At the HSE level, a neutral vacancy on the As sublattice (V<sub>As</sub>) in Al<sub>4</sub>PAsSb<sub>2</sub> (Amm2) (supercell size: 48 atoms, reference: pure elements) (remark: doubtful: it includes the strain energy of another functional's geometry) shows a formation energy E<sub>f</sub> of 4.3 eV. At the HSE level, a neutral P vacancy (3-fold site) in Al3BN2P2 (P3m1) (32-atom cell, from the pure elements) (remark: doubtful: it includes the strain energy of another functional's geometry) shows a formation energy E<sub>f</sub> of 4.6 eV. At the SevenNet-0 (machine-learned potential) level, a neutral Al-on-Pt antisite in Rh2PtAl (I-4m2) (32-atom cell, from the pure elements) shows a formation energy E<sub>f</sub> of -1.5 eV. At the r²SCAN level, a neutral Ti vacancy in TiTaCo2Al4 (Pmm2) (32-atom cell, from the pure elements) shows a formation energy E<sub>f</sub> of 3.6 eV. At the r²SCAN level, a neutral vacancy on the Ta sublattice (V<sub>Ta</sub>) in LaTaN<sub>2</sub>O (Pbcm) (supercell size: 40 atoms, reference: pure elements) shows a formation energy E<sub>f</sub> of 13.8 eV. At the PET-OMAD-S (machine-learned potential) level, a neutral vacancy on the Al sublattice (V<sub>Al</sub>) in Zr<sub>2</sub>AgAl (P4/mmm) (supercell size: 32 atoms, reference: pure elements) shows a formation energy E<sub>f</sub> of 2.7 eV. At the r²SCAN level, a neutral In vacancy (next to 4 As) in In2Ga5P2As5 (Imm2) (28-atom cell, from the pure elements) shows a formation energy E<sub>f</sub> of 3.5 eV. According to GGA-PBEsol, neutral Ni on the Sb site (Ni<sub>Sb</sub>) (4-fold site) in La<sub>2</sub>PdNi<sub>4</sub>Sb<sub>3</sub> (P-4m2) (supercell size: 30 atoms, reference: pure elements) has a formation energy E<sub>f</sub> of 2.6 eV. According to GGA-PBEsol, neutral Ir on the Mg site (Ir<sub>Mg</sub>) (next to 1 Cu, 2 Ir, 5 La and 4 Mg) in Mg<sub>4</sub>La<sub>2</sub>IrCu (Amm2) (supercell size: 24 atoms, reference: pure elements) has a formation energy E<sub>f</sub> of 0.3 eV. At the GGA-PBEsol level, a neutral vacancy on the Br sublattice (V<sub>Br</sub>) in actinium oxybromide (P4/nmm) (supercell size: 24 atoms, reference: pure elements) shows a formation energy E<sub>f</sub> of 4.1 eV. According to BEEF-vdW, a neutral vacancy on the Sn sublattice (V<sub>Sn</sub>) (next to 3 Ge and 1 Sn) in Sn<sub>2</sub>SiGe<sub>3</sub> (P1) (supercell size: 24 atoms, reference: pure elements) (remark: doubtful: it includes the strain energy of another functional's geometry) has a formation energy E<sub>f</sub> of 1.3 eV. According to SevenNet-0 (machine-learned potential), a neutral native O interstitial (O<sub>i</sub>) in InAlO<sub>2</sub> (R-3m) (supercell size: 28 atoms, reference: pure elements) has a formation energy E<sub>f</sub> of -1.8 eV.